{"formula": "Th2PuN5", "sg": "C2/c", "xc": "r²SCAN shifted to the HSE06 gap", "long-wavelength refractive index": 3.19, "high-frequency dielectric constant": 10.2, "refractive index at a wavelength of 589 nm": 3.69, "optical birefringence (λ → ∞)": 0.148, "birefringence at 589 nm": 0.398, "direct absorption edge (α = 1 μm⁻¹) [eV]": 1.57}
{"formula": "potassium yttrium polyphosphate", "sg": "C2/c", "xc": "r²SCAN shifted to the HSE06 gap", "long-wavelength refractive index": 1.61, "high-frequency dielectric constant": 2.58, "refractive index at a wavelength of 589 nm": 1.62, "optical birefringence (λ → ∞)": 0.027, "birefringence at 589 nm": 0.028, "Abbe number": 80}